Calculated properties

We ran HSE06 ΔSCF on r²SCAN+rVV10 geometries on a Zn atom (in C2H5Zn; bonded to C, and to 2 O of the surface) of the adsorbed product of the step O-H* + ZnEt2 → O-ZnEt* + C2H6 on amorphous InGaZnO4 surface at a coverage of 6.9 OH per nm² (coverage 0.86 per nm²) (remark: not checked against measurements; one small patch, and a learned potential made the glass; the surface is metastable, as it has a lower form; the product may have lower forms) and found that its core-level Zn 2p3/2 binding-energy shift (relative to Zn bonded to 2 C in gaseous ZnEt2) is -1.46 eV.
When a surface Zn atom (bonded to 3 O, and to O of the adsorbate; 1.4 Å below the adsorbate-free surface's top heavy atom; one of 3 alike) beside the adsorbed product of the step OH* + MeSO3H → O3SMe* + H2O on hydroxyl-covered wurtzite-type ZnO(0001) bearing 5.6 bridge-bonded OH groups per square nanometer (coverage 0.92 per nm²) is calculated with r²SCAN ΔSCF on r²SCAN+rVV10 geometries (remark: its lab check passed, but had no case like this; the slab has an unscreened polarization field; the slab's own field lowers the top's lines by roughly 0.2 eV against the substrate's; the product may have lower forms), the XPS chemical shift of Zn 2p3/2 from the substrate component is 0.67 eV and the initial-state component of the Zn 2p3/2 binding energy shift with respect to the substrate line is 0.48 eV.